DFT results

Crystal & Symmetry & Case & Functional & Remark & Result \\
\hline
hydroxylated α-cristobalite SiO2(101) (single silanols, 4.9 OH/nm²) & - & band of the antisymmetric Ta-O stretch of OH bonded to Ta (mixed with the bend of OH bonded to Ta; one mode per cell) at the reacting site before the step Ta-O-H* + HfCl4 → Ta-O-HfCl3* + HCl (earlier: TaCl5 binds at O-H and loses Cl as HCl, then H2O replaces the grafted group's Cl with OH, releasing HCl (four times)), 1.6 nm² per periodic cell & DFT-PBEsol & such values missed their lab check in r2SCAN+rVV10 & vibrational frequency in the harmonic approximation 522 cm-1 \\
amorphous indium gallium zinc oxide with an atomic ratio of In:Ga:Zn = 2:3:1 & - & O atom (bonded to 2 Ga and 1 Zn; 1.67 Å from the defect) at interstitial H (charge +1; as a hydroxyl; nearest metals Ga at 2.5 Å, Ga at 2.6 Å, Ga at 2.6 Å, Zn at 2.7 Å and In at 2.8 Å) & DFT-r2SCAN & not checked against measurements; a learned potential made the glass; without the cell's charged background, about 0.2 eV higher per unit of positive charge; with the core hole its sign may differ & initial-state O 1s core-level binding energy shift relative to the O average in the defect-free film 0.40 eV; O 1s binding energy shift in the initial-state approximation, relative to the same atom without the defect 0.46 eV \\
regular As-As bond with added NH near the interface of Al2O3 on As-terminated GaAs(001) & - & in the GaAs, 1.0 Å away from interface 1 with Al2O3, top (001) face, arsenic termination & DFT-HSE06 & one site in one model; the passivant doesn't stay bonded at the defect; this method missed its lab check & isotropic 75As hyperfine parameter at the most spin-polarized atom in charge state -1 318.5 MHz \\
4H-SiC & P63mc & Ir on Si's site, 4H polytype, charge -2, spin 3/2, on the hexagonal site of Si, about C3v symmetry, nucleus: C with 4 Si at 1.87 to 1.90 Å, 4.8 Å from the atom with the most spin, mean of 3 alike & DD-PBE0 on HSE06 geometries & - & ¹³C isotropic hyperfine parameter a_iso 4.08 MHz; dipolar ¹³C hyperfine coupling constant T (A∥ = a_iso + 2T) 0.38 MHz; ∫(ρ↑ − ρ↓) dV over the atom's Voronoi cell 0.011 electrons \\
ordered Mg0.25Zn0.75Se & P-43m, cubic & Nb_{Mg}, ordered phase of the alloy & DFT-HSE06 & - & lower end of the stable charge-state range 0.00 e \\
B1 MgO & - & nearest-neighbor Ga_{Mg}–Sc_{Mg} pair, charge 0, atom: Ga with 6 O at 2.13 to 2.47 Å, part of the defect & PBEsol ΔSCF on r2SCAN geometries & such values missed their lab check, which had only other elements & Ga 2p core-level shift with respect to Ga_Mg in the +1 charge state -1.98 eV \\
zinc-blende GaP & F-43m & Nb on Ga's site, charge +1, spin 1/2, about D2d symmetry, nucleus: P with 4 Ga at 2.35 to 2.36 Å, 5.96 Å from the atom with the most spin, mean of 8 alike & r2SCAN on HSE06 geometries & the isotropic part lacks core polarization & ³¹P Fermi contact hyperfine constant 7.33 MHz; ³¹P anisotropic hyperfine coupling constant b (A∥ = a + 2b) 1.10 MHz \\
monoclinic ZrO2 & - & nearest-neighbor Cl_{O}–Sc_{Zr} pair, charge 0, on the O site with 3 Zr at 2.05 to 2.16 Å, atom: Cl with 1 Sc at 2.39 Å, 4 Zr at 2.43 to 3.30 Å and 8 O at 2.67 to 3.00 Å, part of the defect & r2SCAN ΔSCF & such values missed their lab check, which had only other elements & Cl 2p core-level shift with respect to Cl_O in the +1 charge state -0.35 eV; Cl 2p initial-state CLS vs. Cl_O (q = +1) -0.38 eV; Cl 2p XPS shift due to final-state effects (referenced to chlorine substituting for oxygen in the +1 charge state) 0.03 eV \\
Si(111), with one F on each top Si atom & - & etch step (*Si)3SiF + NF3(g) → (*Si)2SiF2 + *Si(NF2) (NF3 breaking the Si-Si back bond), 1.15 nm² cell & HSE06-D3(BJ)//r2SCAN+rVV10 & not checked against measurements & adsorption energy before reaction (negative if bound) -0.10 eV; lowest reaction energy found among the sites, separated reactants to product -0.86 eV \\
monoclinic HfO2 & P21/c, monoclinic & nearest-neighbor C_{O}–La_{Hf} pair, O site in a shell of 4 Hf, mean radius 2.20 Å, charge states 0 and -1 with net moments of 1 μB and 0 μB respectively & DFT-r2SCAN & the host also self-traps holes; such values missed their lab check & emission FWHM at 0 K for hole capture in charge state -1 0.50 eV \\
amorphous In-Ga-Zn oxide (In:Ga:Zn = 4:1:1) & - & mean spectrum of 8 random O atoms, defect-free, quenched sample 6, 1 eV broadening, energy scale calibrated to ZnO's measured peak & r2SCAN with half a core hole & such values missed their lab check; a learned potential made the glass & onset energy of the oxygen K-edge NEXAFS spectrum at the 0.25 Mb level 531.70 eV; normalized first moment of the O K-edge XAS spectrum over 528–548 eV 538.53 eV; E_peak (O K-edge XAS, peak 1 of 3) 534.0 eV; energy position of oxygen K-edge XANES peak 2 of 3 537.3 eV; energy position of peak 3 of 3 in the O K-edge absorption spectrum 539.1 eV \\
a shorted capacitor of wurtzite AlN (0001) between Pt(111) electrodes & - & 8 cation planes thick, fcc Pt strained to fit the film, abrupt single-domain model, with 2/3 N added for each outermost cation at its top interface & RPBE on r2SCAN+rVV10 geometries & not checked against measurements; an electrode reconstructed & difference in average electron barrier height of the two interfaces (polarization up minus down) -0.25 eV; up-polarity energy with respect to down polarity -0.28 J m⁻² \\
electron attachment to isolated Pd(OH)(Me-amd) followed by cleavage to neutral Pd(OH) and the Me-amd⁻ anion & - & Me-amd: N,N'-dimethylacetamidinato & B2GP-PLYP-D3(BJ)//ωB97X-D3(BJ) & not checked against measurements & thermochemical threshold at 0 K 1.25 eV \\
amorphous In-Ga-Zn oxide (In:Ga:Zn = 1:3:6) & - & O atom (bonded to 2 In and 2 Zn at 2.03 to 2.12 Å), defect-free, quenched sample 6 & DFT-r2SCAN & such values missed their lab check; a learned potential made the glass & electric quadrupole coupling constant C_Q of the O-17 nucleus 2.65 MHz; electric field gradient asymmetry parameter 0.28 \\
cubic TaC & - & Fe_{Ta} & DFT-PBEsol & not checked against measurements & isotropic elastic dipole (positive for lattice expansion) -5.4 eV \\
HCHO adsorbed on Ir(111) precovered with 2.9 PF3 per nm² & - & 1.03 nm² cell & RPBE//rev-vdW-DF2 & the same calculation in rev-vdW-DF2 missed its lab check on clean surfaces; an adsorbed state may be short-lived & adsorption energy penalty vs. the clean surface (positive = weaker binding) 0.03 eV \\
unpassivated Au(111) surface & - & reaction H2O → OH* + H* (dissociative adsorption), in-plane supercell area 1.16 nm² & r2SCAN+rVV10 & not checked against measurements & adsorption energy before reaction (negative if bound) -0.33 eV; reaction energy relative to the separated reactants 1.25 eV; energy of the product at the best site found, relative to the separated reactants 0.98 eV \\
interstitial H atom close to the interface between SiO2 and 4H-SiC(11-20) & - & d = 0.1 Å from interface 1 into a-SiO2, bonding: 1 C (q = +1), 2 Si (q = -1) & DFT-HSE06 & one site in one model; its depth differs with its charge; this method missed its lab check & 0/-1 trap level above the valence band edge of 4H-SiC 2.36 eV; 0/-1 transition level below the CBM of 4H-SiC 0.78 eV; thermodynamic charge-state transition energy (0/-1) measured from the valence band top of amorphous SiO2 4.76 eV; EC − Et (0/-1, a-SiO2) 2.71 eV \\
alpha-quartz GeO2 & P3121, trigonal & nearest-neighbor Vac_{Ge}–H_{i} pair, charge 0, spin 1/2, about C1 symmetry, nucleus: H with 1 O at 0.97 Å, part of the defect, 2.2 Å from the atom with the most spin & DD-PBE0 on HSE06 geometries & - & isotropic component of the ¹H hyperfine tensor 0.43 MHz; ¹H dipolar hyperfine coupling T (A∥ = a_iso + 2T) 6.08 MHz; ∫(ρ↑ − ρ↓) dV over the atom's Voronoi cell -0.001 electrons \\
alpha-Al2O3 & R-3c, rhombohedral & Ir_{Al}, charge -3, spin 1/2, about C1 symmetry, nucleus: O with 3 Al at 1.80 to 1.87 Å and 1 Ir at 2.25 Å, 2.25 Å from the atom with the most spin & DFT-HSE06 & this charge is never the stable one; the sign means little, as η is near 1 & eQV_zz/h at the ¹⁷O nucleus 1.27 MHz; asymmetry parameter η 0.97 \\
cubic BAs & - & Au_{i} & DFT-HSE06 & a lower state may be missing; spin-orbit coupling matters here, and is left out; less sure for a partly filled d or f shell; a charge may not be stable; this method missed its lab check & trap level Et − Ev (+1/0) 1.38 eV; trap depth Ec − Et (+1/0) 0.45 eV \\
N-Al2Ga dangling bond near the polar Al0.25Ga0.75N/Si3N4 interfaces & - & 0.8 Å into the Al0.25Ga0.75N from interface 2, the N face, (000-1), of Al0.25Ga0.75N against Si3N4, total charge 0, reaction: N• + H2 → N-H + H & LC-ωPBE & one path at one site in one model; not checked against measurements & ΔE(∞), reactants and products each at infinite separation -0.41 eV \\
Pca2_1 Hf0.5Zr0.5O2(111) ferroelectric capacitor with Pt(111) electrodes under short-circuit boundary conditions & - & 6 cation planes thick, ordered alloy, fcc Pt strained to fit the film, abrupt single-domain model, polarization counted from cubic fluorite, polarized from bottom to top, with one O vacancy just above cation plane 5 from the bottom (by its place in the cubic fluorite), on a site that is threefold in the bulk, one per 45 Å², neutral cell & r2SCAN+rVV10 & not checked against measurements; an electrode reconstructed; the vacancy moved to another sort of site, and these values are for that one & uncorrected E_vac relative to O2 at 0 K 3.27 eV; net electrons gained by the bottom electrode's host atoms from the defect (QTAIM) 0.02; defect-to-top-electrode electron transfer (Bader, electrode atoms only) 0.88 \\
amorphous InGaZnO4 surface model (OH coverage = 6.9 nm⁻²) & - & band of the C-C stretch of CH3 bonded to C (mixed with the rock of CH3 bonded to C; antisymmetric N-C stretch of CH2 bonded to C and N; the higher in wavenumber of 2 such; one mode per cell) at the reacting site before the step O-H* + O-SiH2(NEt2)* → (O)2SiH2* + HNEt2 (earlier: SiH2(NEt2)2 binds at O-H and loses NEt2 as HNEt2), 1.2 nm² per periodic cell & r2SCAN+rVV10 & such values missed their lab check in r2SCAN+rVV10; one small patch, and a learned potential made the glass & vibrational frequency in the harmonic approximation 1071 cm-1 \\
Ru & P63/mmc & randomly placed Co atoms on Ru sites, 12.0 per 100 lattice sites, begun with parallel moments, atoms at rest, averaged over directions & r2SCAN + Kubo-Greenwood on PBEsol geometries & functionals differ widely on it; this functional tends to overestimate metals' moments & single-spin-channel residual resistivity ρ0 (spin parallel to the initial magnetisation) 68 μΩ cm; residual electrical resistivity of the down-spin subband alone (initial moments taken as spin up) 4.5 μΩ cm \\
Mg/W co-substituted Pca2₁ Hf0.5Zr0.5O2 (Mg on 3.12% of cation sites, W on 3.12% of cation sites) & - & zero stress, one Hf15Zr15MgWO64 SQS supercell, coherent switching, oxygen moving across the cation planes, Pbcm pathway & DFT-PBEsol & the same calculation in r2SCAN+rVV10 missed its lab check; real films switch at far lower fields & Ec (intrinsic, max. path slope, forward) 16.6 MV/cm; intrinsic coercive field for backward switching, from the steepest slope of the energy path 16.6 MV/cm \\
a-Ga-Zn-O (cation ratio Ga:Zn = 1:5) & - & O atom (bonded to 1 Ga and 2 Zn at 1.84 to 1.96 Å), quenched structure 5, no defects & HSE06 on r2SCAN geometries & such values missed their lab check; a learned potential made the glass & electric quadrupole coupling constant C_Q of the O-17 nucleus 4.23 MHz \\
reaction Ni(iPr-amd)2(g) + Al(C2H5)3(g) → NiAl(s) + 2 CH3CH(CH3)NC(CH3)NC(CH3)CH3(g) + 3 C2H4(g) + 5/2 H2(g) & - & iPr-amd: N,N'-diisopropylacetamidinate & RPBE//rev-vdW-DF2 & this method missed its lab check, putting depositions too far uphill & ZPE-uncorrected reaction energy (electronic energies only) 1.13 eV; reaction Gibbs energy at 200 °C with all gaseous species at partial pressures of 1 bar -3.42 eV; reaction Gibbs energy at 300 °C with all gaseous species at partial pressures of 1 bar -4.22 eV; reaction Gibbs energy at 400 °C with all gaseous species at partial pressures of 1 bar -5.01 eV \\
beta-Ga2O3 & C2/m & Mg on Ga's site next to S on O's site, charge 0, spin 1/2, on the O site with 3 Ga at a mean 1.91 Å and the Ga site with 6 O at a mean 2.00 Å, about C1 symmetry, nucleus: O with 3 Ga at 1.86 to 2.03 Å and 1 Mg at 2.14 Å, 2.98 Å from the atom with the most spin & r2SCAN on HSE06 geometries & this charge is never the stable one; in a test radical the isotropic part was over 25% off the all-electron value & ¹⁷O isotropic hyperfine coupling constant -8.99 MHz; ¹⁷O dipolar hyperfine coupling T (A∥ = a_iso + 2T) -3.73 MHz \\
interstitial H in amorphous Al-Sn-Zn-O with an Al:Sn:Zn atomic ratio of 1:2:4 & - & EF = E_CBM, μ = ½E(H2) & DFT-HSE06 & a learned potential made the glass; not checked against measurements; some of its traps are shallow in r2SCAN, and may ionise in a larger cell & standard deviation of the defect formation energy across sites (q = -1) 0.39 eV \\
O_Te + O_Te defect pair, side by side in one Te plane, in free-standing 1L 2H-MoTe2 & - & - & r2SCAN+rVV10 & - & stable charge state at midgap Fermi level 0.00 e \\
pristine AlN(10-10) & - & Cl atom (in Cl3Ti; bonded to Ti) of the adsorbed product of the step TiCl4 → TiCl3* + Cl*, 1.08 nm⁻² coverage & PBEsol ΔSCF on r2SCAN+rVV10 geometries & its lab check passed, but had no case like this; the product may have lower forms & binding energy Eb of the chlorine 2p3/2 level with respect to the vacuum level of the surface without adsorbates (calibrated to one measured line) 203.05 eV \\